Simulation summary

We ran r2SCAN+rVV10 on Ta2NiSe6 (tantalum nickel selenide) (space group C2/m) and found that its absorption of a small sphere in water (400 to 700 nm) is 10 μm²/μm³ and its absorption of a small sphere in water (700 to 1350 nm) is 4.6 μm²/μm³. When TbRhGe (space group Pnma) is calculated with r2SCAN, the absorption of a small sphere in water (400 to 700 nm) is 15 μm²/μm³ and the absorption of a small sphere in water (700 to 1350 nm) is 6.7 μm²/μm³.